Crystal  System  Method  Remark  Trap energy E_T − E_V for the +2/0 transition, with respect to the a-HfO2 valence band [eV]
an O vacancy with added 2 H near the interface of amorphous HfO2 on amorphous SiO2  1.2 Å into the amorphous HfO2 from interface 1  HSE06  one site in one model; this method missed its lab check  3.39